Computed values

Crystal, System, Functional, Remark, Shortest Ru–Al bond length [Å], Maximum bond distance r_max(Ru–Al) [Å], min. Ru-Ru bond distance [Å], Length of the longest ruthenium–ruthenium bond [Å], Ru(surface)-N(adsorbate) bond distance [Å]
clean (110) surface of RuAl, "surface Ru atom (bonded to 6 Al and 4 Ru, and to N of the adsorbate; 0.2 Å above the adsorbate-free surface's top heavy atom) beside reacted SiH(NMe2)3 (split into C6H18N3Si (on Ru) and H (on Ru)), areal coverage of 1.00 per square nanometer", r²SCAN+rVV10, other products may be lower, 2.56, 2.70, 3.00, 3.12, 2.25